DFT results

compound	functional	smallest cross-interface atomic separation [Å]	interface dipole potential [eV]
fcc Cu (100) grown on orthorhombic Sr3P4 (110)	r2SCAN+rVV10	2.24	1.52